crystal  case  functional  remark  solution energy E_sol at the lowest-energy site (gas-phase reference, negative = bound, median over 5 simulation cells) [eV]  median solution energy over 5 cells with zero-point correction (most favourable site in each, relative to the free gas, negative if bound) [eV]
amorphous SiO2  one CO2 molecule  r2SCAN+rVV10  not checked against measurements; a learned potential made the glass  -0.47  -0.45